First-principles data

CuAu-ordered GaAlAs2 [P-4m2], Pt on Al's site, an ordered alloy, with the pure elements as reservoirs by r2SCAN with HSE06 band edges (remark: not checked against measurements) => formation energy ΔE$_f$ with the Fermi level at the center of the bandgap 2.45 eV, thermodynamically stable charge state at E$_F$ = E$_{VBM}$ + E$_g$/2 -1 e
the aqueous cleavage of the Si-O bond of Si(OH)3-OSn(OH)3 (a cluster model of a silicate of Sn) by H3PO4, 3 further explicit waters, etchant at 1 mol/L, associative path by r2SCAN-D4/SMD//B3LYP-D4 (remark: this method missed its lab check; includes the metal's uptake of water; the metal may hold too few waters; forms with a further bridge, which can be much lower, were left out) => ΔG$_{RC}$ relative to isolated reactants (T = 25 °C) -53.3 kJ/mol, G(TS1) − G(separated reactants) for Si–O formation at 25 °C -14.9 kJ/mol, free energy of intermediate 1 (adduct) at 25 °C with respect to the separated reactants -22.1 kJ/mol, ΔG‡(TS2, H transfer) measured from the separated reactants at 25 °C -16.2 kJ/mol, G$_{rel}$ of intermediate 2 (adduct, 25 °C, reference: reactants at infinite separation) -13.9 kJ/mol, relative Gibbs energy of intermediate 3 (adduct, 25 °C, separated reactants = 0) -2.7 kJ/mol
InGaZnO$_4$ in a low-density amorphous state at 5.24 g/cm³, O atom (bonded to 1 Ga and 2 Zn; 2.99 Å from the defect) at an O vacancy holding one H (charge +1; as H on metal; the missing O was bonded to 2 Ga and 1 Zn; nearest metals Ga at 1.7 Å, Ga at 1.8 Å, Zn at 3.4 Å, Ga at 3.9 Å and In at 3.9 Å) by LAK on r2SCAN geometries (remark: such values missed their lab check; a learned potential made the glass) => C_Q(¹⁷O) 4.33 MHz
0.5 ML O(3-fold hollow)/Mo(110)-(2×1), surface Mo atom (bonded to 2 O and 10 Mo, and to N of the adsorbate; 1.0 Å below the adsorbate-free surface's top heavy atom) beside intact adsorbed NO, areal coverage of 0.89 per square nanometer by RPBE ΔSCF on r2SCAN+rVV10 geometries (remark: a bond of the surface opens) => BE(Mo 3d5/2) relative to the Fermi edge with single-line experimental calibration 228.47 eV, Mo 3d5/2 core-level shift with respect to the substrate line 0.57 eV
a-SiO$_2$ with a surface OH coverage of 4.1 per nm², reaction O-H* + CoCp2 → O-Co(C5H5)* + CpH (CoCp2 = bis(cyclopentadienyl)cobalt) at a full inhibitor layer of bis(dimethylamino)dimethylsilane (bound by SiMe2(NMe2)2 + H* → SiC4H12N* + C2H7N; 2.1 per nm²), less one molecule per cell,, 1.45 nm² periodic slab, gas held at 10 Pa by transition-state theory on optB88-vdW//r2SCAN+rVV10 (remark: not checked against measurements; from a constrained structure, not a true saddle; one patch of a glass that a learned potential made; the reference layer relaxed to a lower form; the slab has a lower form; with estimated vibrations) => Arrhenius E$_a$ of the reaction from the adsorbed state at 250 °C 1.17 eV, log10(k/s⁻¹) from the adsorbed state at 250 °C -0.1, lg(k$_{rev}$/s⁻¹), T = 250 °C 4.3, log10 of the reactive sticking coefficient at 250 °C -8.3
zinc-blende GaAs [No. 216], As antisite on the Ga site, charge +1, spin 1/2, about Td symmetry, nucleus: Ga with 4 As at 2.44 to 2.47 Å, 2.47 Å from the atom with the most spin, mean of 12 alike by PBEsol on HSE06 geometries (remark: the isotropic part lacks core polarization) => isotropic hyperfine parameter a(⁶⁹Ga) -5.50 MHz, ⁶⁹Ga anisotropic hyperfine parameter b (A∥ = a + 2b) 0.70 MHz
a-InZnO (In:Zn = 2:1), Zn atom (neighbours O at 1.92, 1.97 and 2.07 Å; nearest metal Zn at 2.70 Å; 1.84 Å from the defect) at an O vacancy (charge +1; the missing O was bonded to 1 In and 2 Zn; nearest metals Zn at 1.8 Å, In at 2.1 Å, Zn at 2.5 Å, In at 3.5 Å and In at 3.5 Å) by r2SCAN (remark: a learned potential made the glass; this form is never the stable one in HSE06) => s-like net spin within the atom's PAW radius 0.039 electrons, p spin population ρ$_p$ inside the atom's PAW sphere 0.053 electrons, d-orbital spin population in the atom's PAW sphere 0.011 electrons
the reaction SiBr2N(CH3)2* → N(CH3)2* + SiBr2* on Si-terminated tetragonal WSi2(112) by RPBE//rev-vdW-DF2 (remark: not checked against measurements) => reaction energy with each species adsorbed separately -0.30 eV
the reaction chain-C6* → 2 CCC* on Si-terminated NbSi2(10-12), chain-C6: a chain of bare carbon atoms by harmonic transition-state theory on optB88-vdW//rev-vdW-DF2 (remark: the same calculation in rev-vdW-DF2 missed its lab check on barriers; the surface itself rearranges) => log10 of the forward rate coefficient in s⁻¹ at 200 °C -2.5, log10 of the forward rate coefficient in s⁻¹ at 300 °C 0.5, log10 of the forward rate coefficient in s⁻¹ at 400 °C 2.6, 300 °C reverse rate constant per site at unit coverages, log10(k/s⁻¹) -5.2
Ti2N [P42/mnm], W migration by the vacancy mechanism, on Ti's site, paired with a vacancy of Ti by HSE06 on r2SCAN geometries (remark: not checked against measurements; a hybrid on so coarse a k-mesh is unreliable in a metal; activation energies built on it missed their lab check) => migration barrier in all three dimensions 3.82 eV, E$_{saddle}$,max (solute hops) − E$_{min}$ (solute–vacancy pair) 3.82 eV
interstitial Zn in amorphous Ta$_2$N, inserted into the largest voids, then relaxed, average over sites by RPBE on r2SCAN geometries (remark: the same calculation in r2SCAN missed its lab check; a learned potential made the glass; the glass settled further at some sites; other atoms move most in some hops; single hops understate the barrier to diffusion) => lowest hopping barrier (single jump) 1.96 eV, solution energy at the easiest hop's saddle against bulk Zn 2.20 eV
surface reaction Al(N(CH$_3$)$_2$)3Cl(ads) → Al(N(CH$_3$)$_2$)2Cl(ads) + N(CH$_3$)$_2$(ads) on aluminum-terminated Al$_3$Ti(110) by harmonic transition-state theory on rev-vdW-DF2 (remark: this method missed its lab check on barriers) => log10 of the forward rate coefficient in s⁻¹ at 200 °C 8.8, log10 of the forward rate coefficient in s⁻¹ at 300 °C 9.6, log10 of the forward rate coefficient in s⁻¹ at 400 °C 10.1, 300 °C reverse rate constant per site at unit coverages, log10(k/s⁻¹) 0.7
RuH$_2$(PF$_3$)$_2$* → RuH$_2$(PF$_3$)* + PF$_3$* on Ru(0001) by harmonic transition-state theory on optB88-vdW//rev-vdW-DF2 (remark: the same calculation in rev-vdW-DF2 missed its lab check on barriers; a ligand is bound by another atom than usual; an earlier saddle may be higher) => log10 of the forward rate coefficient in s⁻¹ at 200 °C 8.3, log10 of the forward rate coefficient in s⁻¹ at 300 °C 9.1, log10 of the forward rate coefficient in s⁻¹ at 400 °C 9.7
monoclinic HfO$_2$ [No. 14], complex of a C-on-O substitution and a Si-on-Hf substitution, most stable configuration of each charge state by r2SCAN (remark: not checked against measurements) => min eig(P$_{ij}$), elastic dipole tensor, q = +2, E$_F$ − E$_{VBM}$ = 0 (positive for expansion) -9.2 eV, second-largest principal value of the elastic dipole tensor P$_{ij}$ at q = +2 with the Fermi level at the valence band edge (positive sign for expansion) -3.4 eV, elastic dipole tensor, max. principal value (q = +2, E$_F$ at VBM, > 0 for expansion) 5.1 eV
a-InZnO (In:Zn = 1:3), Zn atom (with a share of the trapped electrons; neighbours O at 1.90, 1.94 and 1.99 Å; nearest metal In at 2.66 Å; 2.36 Å from the defect) at interstitial H (charge -1; as a hydroxyl; nearest metals Zn at 2.4 Å, Zn at 2.4 Å, In at 2.5 Å, In at 2.6 Å and Zn at 3.4 Å) by HSE06 on r2SCAN geometries (remark: such values missed their lab check; a learned potential made the glass; it may ionize in a larger cell; metals trap two of the electrons, and in HSE06 such forms are almost never as stable as charge +1) => C_Q (e²qQ/h) of ⁶⁷Zn 35.3 MHz, electric-field-gradient (EFG) asymmetry η 0.18
rhombohedral Sb$_2$Te$_3$ [No. 166], As interstitial by HSE06 (remark: a further charge may be stable; a lower state may be missing; this method missed its lab check) => highest stable charge q 0.00 e, lowest thermodynamically stable charge state -1 e